According to RPBE, diffusion of the pair of substitutional P and a vacancy on Al sites along the Σ3 (111)[1-10] symmetric tilt grain boundary in CsCl-type IrAl (remark: not checked against measurements) has a ΔE_seg (reference: same defect in bulk IrAl, negative = segregation favored) of -0.47 eV. According to DFT (PBEsol), diffusion of the interstitial H along the coincidence interface of IrAl(110) with O-terminated α-quartz SiO2(0001) (matched at 10:6 surface cells, rotated by 0°, SiO2 strained by 1.4% and -0.6%) (remark: the same calculation in r2SCAN missed its lab check; an idealized interface) has a ΔE_seg (reference: same defect in bulk IrAl, negative = segregation favored) of -2.48 eV.